[TM] Pt9Zn2Sn [P4/mmm], Au_Pt (site 1 of 4), 1 out of 18 (remark: doubtful: it includes the strain energy of another functional's geometry): substitution energy = 0.50 eV
[PET-OMAD-S (machine-learned potential)] beryllium diphosphide [C2/c]: volume = 15.5 Å³ per atom
[r²SCAN+SOC] Sc2AgGa [P4/mmm], (110)-oriented surface, slab thickness = 7.0 Å: density of states within about 0.2 eV of the Fermi level = 0.976 states/eV per atom
[DFT-r2SCAN] Co3Sn4 [R-3m], neutral Co vacancy (next to 1 Co and 7 Sn), 28-atom cell: mean outward shift of the defect site's first shell of neighbours = -0.024 Å, largest shift of a host atom = 0.114 Å
[DFT-PBEsol] Rh4InSn6 [I-42m]: density of states within about 0.4 eV of the Fermi level = 0.379 states/eV per atom
[DFT-r2SCAN] Pb4SnS5 [R-3m], (11-20)-oriented surface, slab thickness = 4.2 Å: electron affinity = 3.03 eV
[revTPSS] ZrV3Mo2N6 [P3m1]: density of states within about 0.4 eV of the Fermi level = 0.513 states/eV per atom
[DFT-HSE06] tantalum disilicide [P3212], Ir_Ta, 1 out of 9: substitution energy = 1.33 eV
[r²SCAN+D3(BJ)-ATM] NbSn2S6, isolated sheet: density of states within about 0.4 eV of the Fermi level = 0.228 states/eV per atom
[optPBE-vdW] In5PAsSb3 [Imm2]: computed band gap = 0.00 eV
[DFT-HSE06] Sc4RhPd2Ag [R-3m], (10-10) surface, 5.3 Å film: density of states within about 0.2 eV of the Fermi level = 0.561 states/eV per atom
[DFT-r2SCAN] LuLaO2 [R-3m], neutral H_i, calculated in a cell of 28 atoms: density of states within about 0.4 eV of the Fermi level = 0.223 states/eV per atom
[DFT-r2SCAN] Y6CSe3S2 [C2/m]: formation energy = -1.98 eV per atom
[r²SCAN+SOC] Ti3NbGe8 [C222], Hf_Ti (site 2 of 2), 1 out of 6: density of states within about 0.4 eV of the Fermi level = 0.306 states/eV per atom
[r²SCAN+D3(BJ)] InGa7Te2Se6 [P3m1], neutral In_i, calculated in a cell of 48 atoms: largest shift of a host atom = 0.423 Å
[HISS] Nb2Sn3 [Cmce]: computed band gap = 0.00 eV
[r²SCAN-L] RhFeNi2O6 [R3], Pb_Rh, 1 out of 4 (remark: doubtful: the moment doesn't fit the electron count, so bands are partly filled on this k-mesh): net spin moment of the cell = 16.56 μB, largest spin moment on one atom = 1.866 μB
[DFT-PBEsol] BaScP [P4/nmm], (101) surface, 7.8 Å film: work function = 2.33 eV
[DFT (LDA)] Au16Al7Ge [Fmmm], close pair (remark: doubtful: it includes the strain energy of another functional's geometry): interaction energy of the pair (negative for attraction) = -0.121 eV
[HISS] MoNi8 [I4/mmm], (100)-oriented surface, slab thickness = 14.9 Å (remark: doubtful: it includes the strain energy of another functional's geometry): surface energy = 2.50 J/m²
[DFT-r2SCAN] VP4 [C2/m]: volume = 15.5 Å³ per atom
[r²SCAN+D3(BJ)-ATM] CaMg3Cu3 [P63/m]: formation energy = -0.03 eV per atom
[DFT-r2SCAN] Ba3Sr4 [I4/mmm]: formation energy = 0.01 eV per atom
[SCAN+rVV10] Pt4S2Se3Te3, Bi_Te (site 1 of 3) in a sheet, 1 out of 6 (remark: doubtful): work function = 4.59 eV